Computed values

1. Sr2RhGa(11-20) surface in R3m, thickness t = 10.7 Å: r²SCAN+D3(BJ) near-Fermi-level density of states (DOS, window half-width ≈ 0.2 eV) 0.686 states/eV per atom
2. ZrTe3 in P2_1/m, free-standing 2D crystal, 2-layer: DFT (LDA) near-Fermi-level density of states (DOS, window half-width ≈ 0.2 eV) 0.300 states/eV per atom